Computed values

gas-phase reaction Hf(NEt2)(OMe)3 → Hf(NHEt)(OMe)3 + C2H4 / PBE0-D3(BJ) (remark: not checked against measurements) / ΔH^‡(298 K), single step: 269.0 kJ mol⁻¹ / ΔS^‡ for one step at 298 K, 1 bar: -5 J/(mol K)
gas-phase reaction AlH2(Me-amd) → AlH(CH3NC(CH2)NCH3) + H2, Me-amd: N,N'-dimethylacetamidinate / ωB97M-V//PBE0-D3(BJ) (remark: this method missed its lab check on main-group barriers) / ΔH‡_298 (single step): 213.1 kJ mol⁻¹
gas-phase reaction MoF4 + NH3 → MoF3(NH2) + HF / ωB97M(2)//PBE0-D3(BJ) (remark: not checked against measurements; the saddle lies below the separated products; the barrier from the reactants' complex may be much higher) / apparent enthalpy barrier of the single step at 298 K, relative to infinitely separated reactants: 21.9 kJ mol⁻¹
the gas-phase reaction Mo(iPrCp)2H2 + NH3 → Mo(iPrCp)2H(NH2) + H2 / ωB97M-V//PBE0-D3(BJ) (remark: not checked against measurements; the barrier from the reactants' complex may be much higher) / apparent enthalpy barrier of the single step at 298 K, relative to infinitely separated reactants: 273.7 kJ mol⁻¹ / single-step activation free energy from separated reactants at 298 K and 1 bar: 318 kJ mol⁻¹ / single-step activation free energy from separated reactants at 500 K and 1 bar: 349 kJ mol⁻¹ / single-step activation free energy from separated reactants at 700 K and 1 bar: 379 kJ mol⁻¹
gas-phase reaction MoO2HF → MoO2 + HF / PBE0-D3(BJ)//ωB97M-V (remark: not checked against measurements; the saddle lies below the separated products; the products need a change of spin) / ΔH^‡(298 K), single step: 278.0 kJ mol⁻¹
gas-phase reaction Al(N(CH3)2)2(CH3O) → AlH(N(CH3)2)2 + HCHO / rev-vdW-DF2//PBE0-D3(BJ) (remark: the same calculation in ωB97M-V missed its lab check on main-group barriers; the saddle lies below the separated products) / ΔH‡_298 (single step): 187.9 kJ mol⁻¹
gas-phase reaction Hf(NMe2)3(NEtMe) → Hf(NHMe)(NMe2)3 + C2H4 / CCSD(T)//PBE0-D3(BJ) (remark: not checked against measurements) / ΔH^‡(298 K), single step: 276.0 kJ mol⁻¹
gas-phase reaction ZrCl$_4$ + HI → ZrCl$_3$I + HCl / CCSD(T)//ωB97X-D3(BJ) (remark: the same calculation in ωB97M-V missed its lab check on activation energies; its basis overbinds saddles with such heavy atoms, so the barrier is probably too low) / Δ‡H at 298 K (singlet PES, referenced to separated reactants): 31.9 kJ mol⁻¹
the gas-phase reaction BiPh3 + H2O → BiPh2(OH) + C6H6 / r2SCAN-D4//PBE0-D3(BJ) (remark: not checked against measurements; the barrier from the reactants' complex may be much higher) / apparent enthalpy barrier of the single step at 298 K, relative to infinitely separated reactants: 110.2 kJ mol⁻¹
gas-phase abstraction Rh(Me-amd)(CO)2 + OH → Rh(CH3NC(CH2)NCH3)(CO)2 + H2O, Me-amd: N,N'-dimethylacetamidinate / r2SCAN-D4//ωB97X-D3(BJ) (remark: the same calculation in ωB97M-V missed its lab check on activation energies) / 298 K activation enthalpy for the doublet channel measured from the separated-reactant asymptote: -54.0 kJ mol⁻¹
gas-phase reaction Hf(MeCp)2Me(OMe) + NH3 → Hf(MeCp)Me(NH2)(OMe) + MeCpH / ωB97M-V//PBE0-D3(BJ) (remark: not checked against measurements; the barrier from the reactants' complex may be much higher) / apparent enthalpy barrier of the single step at 298 K, relative to infinitely separated reactants: 136.3 kJ mol⁻¹ / single-step activation free energy from separated reactants at 298 K and 1 bar: 179 kJ mol⁻¹ / single-step activation free energy from separated reactants at 500 K and 1 bar: 211 kJ mol⁻¹ / single-step activation free energy from separated reactants at 700 K and 1 bar: 242 kJ mol⁻¹
gas-phase abstraction Ni(acac)2 + CH3 → Ni(CH3C(O)CHC(CH2)O)(acac) + CH4, acac: acetylacetonate / PBE0-D3(BJ)//ωB97X-D3(BJ) (remark: the same calculation in ωB97M-V missed its lab check on activation energies; a ground state's spin is unsure) / ΔH$_{act}$ at 298 K (quartet PES, separated reactants as zero): 22.6 kJ mol⁻¹
gas-phase reaction SiH2(NEt2)2 + HF → SiHF(NEt2)2 + H2 / ωB97M-V//PBE0-D3(BJ) (remark: not checked against measurements; the barrier from the reactants' complex may be much higher) / apparent enthalpy barrier of the single step at 298 K, relative to infinitely separated reactants: 95.2 kJ mol⁻¹ / single-step activation free energy from separated reactants at 298 K and 1 bar: 142 kJ mol⁻¹ / single-step activation free energy from separated reactants at 500 K and 1 bar: 175 kJ mol⁻¹ / single-step activation free energy from separated reactants at 700 K and 1 bar: 209 kJ mol⁻¹
the gas-phase ligand exchange Rh(acac)(cod) + Si2H6 → RhH(cod) + CH3C(O)CHC(CH3)OSiH2SiH3, acac: acetylacetonate, cod: 1,5-cyclooctadiene / PW6B95-D3(BJ)//ωB97X-D3(BJ) (remark: not checked against measurements; the saddle lies below the separated products) / Δ‡H at 298 K (singlet PES, referenced to separated reactants): 71.6 kJ mol⁻¹
gas-phase reaction Pt(CH$_2$CHCH$_2$)$_2$ + HCl → Pt(CH$_2$CHCH$_2$)Cl + CH$_3$CHCH$_2$ / PBE0-D3(BJ)//ωB97X-D3(BJ) (remark: the same calculation in ωB97M-V missed its lab check on activation energies; a lower saddle may exist) / Δ‡H at 298 K (singlet PES, referenced to separated reactants): 64.2 kJ mol⁻¹
reaction BCl$_3$(g) + Si$_2$Cl$_6$(g) → BCl$_2$SiCl$_3$(g) + SiCl$_4$(g) / PBE0-D3(BJ)//ωB97X-D3(BJ) (remark: not checked against measurements) / Δ‡H at 298 K (singlet PES, referenced to separated reactants): 224.1 kJ mol⁻¹
gas-phase oxidative addition of H$_2$ to [Rh(acac)(cod)] to give [RhH$_2$(acac)(cod)], acac: acetylacetonate, cod: 1,5-cyclooctadiene / PW6B95-D3(BJ)//ωB97X-D3(BJ) (remark: the same calculation in ωB97M-V missed its lab check on activation energies) / Δ‡H at 298 K (singlet PES, referenced to separated reactants): 92.0 kJ mol⁻¹
gas-phase reaction InH3 + NH3 → InH2(NH2) + H2 / PBE0-D3(BJ) (remark: not checked against measurements; the barrier from the reactants' complex may be much higher) / apparent enthalpy barrier of the single step at 298 K, relative to infinitely separated reactants: 64.4 kJ mol⁻¹ / S(TS) − ΣS(separated reactants) at 298 K and 1 bar, one step: -131 J/(mol K)
the gas-phase reaction Ru(acac)3 + H2 → RuH(acac)2 + Hacac, acac: acetylacetonato / r2SCAN-D4//PBE0-D3(BJ) (remark: not checked against measurements; the saddle lies below the separated products; oxidative addition wasn't searched) / apparent enthalpy barrier of the single step at 298 K, relative to infinitely separated reactants: 101.5 kJ mol⁻¹
the gas-phase reaction Hf(OMe)4 + HF → HfF(OMe)3 + MeOH / ωB97M(2)//PBE0-D3(BJ) (remark: not checked against measurements; the reactants first form a complex; the barrier from the reactants' complex may be much higher) / apparent enthalpy barrier of the single step at 298 K, relative to infinitely separated reactants: -40.4 kJ mol⁻¹
gas-phase reaction of Rh(CH$_2$CHCH$_2$)(CO)$_2$ with HI giving the oxidative-addition product RhH(CH$_2$CHCH$_2$)I(CO)$_2$ / PW6B95-D3(BJ)//ωB97X-D3(BJ) (remark: the same calculation in ωB97M-V missed its lab check on activation energies; part of the path wasn't followed, so the barrier may be higher) / Δ‡H at 298 K (singlet PES, referenced to separated reactants): -1.4 kJ mol⁻¹
vapor-phase abstraction reaction of TiF$_4$ with hydrogen atoms producing TiF$_3$ and HF / CCSD(T)//ωB97X-D3(BJ) (remark: the same calculation in ωB97M-V missed its lab check on activation energies; its basis overbinds saddles with such heavy atoms, so the barrier is probably too low) / 298 K activation enthalpy for the doublet channel measured from the separated-reactant asymptote: 87.3 kJ mol⁻¹
gas-phase reaction CH3CH(OH)CH2NCH2 → CH3CHCHNCH2 + H2O / ωB97M(2)//PBE0-D3(BJ) (remark: the same calculation in ωB97M-V missed its lab check on main-group barriers) / ΔH‡_298 (single step): 263.2 kJ mol⁻¹
gas-phase reaction BH2OH → BHO + H2 / PBE0-D3(BJ) (remark: the same calculation in ωB97M-V missed its lab check on main-group barriers) / ΔH‡_298 (single step): 225.2 kJ mol⁻¹ / activation entropy ΔS‡ at 298 K, 1 bar, one step: 0 J/(mol K)